First-principles data

4H-silicon carbide, Ga_C, 4H polytype, hexagonal (h) C site, charge -1, no free-carrier scattering, averaged over directions by PBEsol (partly with r2SCAN force constants) + T-matrix and Boltzmann transport (remark: the same calculation in r2SCAN missed its lab check on dopants that give free carriers; the defect's scattering is probably a little low) → κ_ph (T = 300 K, n_def = 1 × 10¹⁷ cm⁻³) 421 W m⁻¹ K⁻¹, lattice thermal conductivity (LTC) with 1 × 10^18 defects/cm^3 at T = 300 K 394 W m⁻¹ K⁻¹, lattice thermal conductivity κ_l (300 K, 1e19 defects/cm³) 302 W m⁻¹ K⁻¹, κ_ph (T = 300 K, N_def = 1 × 10²⁰ cm⁻³) 161 W m⁻¹ K⁻¹
α-Al2O3 [R-3c], Ga on Al's site, charge -2, Ga relaxed off the site, no free-carrier scattering, 1e20 defects/cm³, averaged over directions by PBEsol (partly with r2SCAN force constants) + T-matrix and Boltzmann transport (remark: the same calculation in r2SCAN missed its lab check on dopants that give free carriers; may not be converged in the phonon mesh) → lattice thermal conductivity at 300 K with defect scattering from the mass difference only 31.9 W m⁻¹ K⁻¹
monoclinic gallia, Hf_Ga, octahedral Ga site, charge +1, no free-carrier scattering, 1e20 defects/cm³, averaged over directions by r2SCAN + T-matrix and Boltzmann transport (remark: this method missed its lab check on dopants that give free carriers) → lattice thermal conductivity at 300 K with defect scattering from the mass difference only 16.0 W m⁻¹ K⁻¹
aluminum nitride, Mn_i, charge +1, no free-carrier scattering, 1e20 defects/cm³, averaged over directions by HSE06 (partly with r2SCAN force constants) + T-matrix and Boltzmann transport (remark: the same calculation in r2SCAN missed its lab check on dopants that give free carriers; the defect's scattering is probably a little low) → lattice thermal conductivity at 300 K with defect scattering from force-constant changes only (defect mass neglected) 238 W m⁻¹ K⁻¹
magnesia, B_i, charge +3, no free-carrier scattering, 1e20 defects/cm³ by HSE06 (partly with r2SCAN force constants) + T-matrix and Boltzmann transport (remark: the same calculation in r2SCAN missed its lab check on dopants that give free carriers; the defect's scattering is probably a little low) → lattice thermal conductivity at 300 K with defect scattering from force-constant changes only (defect mass neglected) 36.4 W m⁻¹ K⁻¹
rhombohedral indium gallium zinc oxide [R3m], Y_Ga, ordered model, neutral, 1e20 defects/cm³, averaged over directions by HSE06 (partly with r2SCAN force constants) + T-matrix and Boltzmann transport (remark: the same calculation in r2SCAN missed its lab check; the real, disordered material conducts heat much less well) → lattice thermal conductivity at 300 K with defect scattering from the mass difference only 25.2 W m⁻¹ K⁻¹, κ_lat at 300 K with the defect modeled as a pure force-constant perturbation 23.4 W m⁻¹ K⁻¹